First-principles data

Formula & Space group & Case & Functional & Remark & Result \\
\hline
monoclinic TiMo$_{2}$S$_{6}$ & No. 8 & freestanding sheet, thickness 1 layer & r²SCAN+D3(BJ) & - & average nearest-neighbor distance 2.396 Å; vertical height h between the lowest and highest atoms 3.166 Å; a-axis lattice constant 3.215 Å; length of lattice vector b 16.80 Å \\
monoclinic NbCuTe$_{2}$ (001) surface & No. 11 & 6.9 Å thin film & MACE-MPA-0 (machine-learned potential) & - & surface energy per unit area 0.45 J/m^2 \\
triclinic Cu$_{2}$C$_{3}$S$_{3}$ & No. 2 & silver replacing copper (AgCu) (site 3 of 3), 1 out of 8 & DFT (PBEsol) & doubtful: the average over energy may be far from the value at the Fermi level itself, and can even change the other way & density of states within about 0.4 eV of the Fermi energy 0.209 states/eV per atom \\
monoclinic Pd$_{3}$Ni$_{2}$ (110) surface & No. 15 & 8.2 Å thin film & vdW-DF-C09 & - & density of states within about 0.2 eV of the Fermi energy 1.679 states/eV per atom; spin polarisation of the electronic states near the Fermi level -76.35 %; maximum spin magnetic moment on a single atom 0.947 Bohr magnetons \\
monoclinic Sn$_{3}$Si$_{13}$ & No. 8 & neutral tin-on-silicon antisite defect (SnSi) (site 3 of 13), 48-atom supercell & HSE06 hybrid DFT & - & calculated largest spacing between adjacent energy levels near the Fermi level 0.484 eV; calculated energy gap between occupied and unoccupied states 0.484 eV \\
Heusler FeCo$_{2}$Ge & - & rhenium replacing iron (ReFe), 1 out of 8 & rMS-RPBEl & - & density of states within about 0.4 eV of the Fermi energy 0.645 states/eV per atom; spin polarisation of the electronic states near the Fermi level -50.80 %; total magnetic moment per cell 46.04 Bohr magnetons; maximum spin magnetic moment on a single atom 3.028 Bohr magnetons \\
RuSi4P4 & P1 & Pb substituting for P (site 2 of 4), 1 in 16 & WC & doubtful: the moment doesn't fit the electron count, so bands are partly filled on this k-mesh & total magnetic moment per cell 0.590 Bohr magnetons; maximum spin magnetic moment on a single atom 0.105 Bohr magnetons \\
Zr10Ga2Cd3In & Fmm2 & - & DFT (PBEsol) & - & density of states within about 0.4 eV of the Fermi energy 1.179 states/eV per atom; enthalpy of mixing ΔH$_{mix}$ from the I4/mcm end members Zr$_{5}$GaCd$_{2}$ and Zr$_{5}$GaIn$_{2}$ -0.203 meV per atom \\